First-principles data

diffusion of the pair of substitutional C and a vacancy on Si sites along the (131) twin boundary in C54 TiSi2 (in the a<b<c setting) was studied in r²SCAN (remark: not checked against measurements), where its E<sub>segr</sub> vs the same defect in bulk TiSi<sub>2</sub> (<0 = bound) equals -1.66 eV.